Simulation summary

monoclinic HfO$_2$ [P2$_1$/c], N interstitial defect complexed with a N interstitial defect (N$_{\mathrm{i}}$–N$_{\mathrm{i}}$), charge +1, spin 1/2, about C1 symmetry, nucleus: Hf with 7 O at 2.05 to 2.36 Å and 1 N at 2.31 Å, 3.35 Å from the atom with the most spin | DD-PBE0 on HSE06 geometries (remark: this charge is never the stable one; the isotropic part lacks core polarization) | A$_{iso}$(¹⁷⁷Hf) 12.0 MHz | dipolar ¹⁷⁷Hf hyperfine coupling constant T (A∥ = a$_{iso}$ + 2T) 1.23 MHz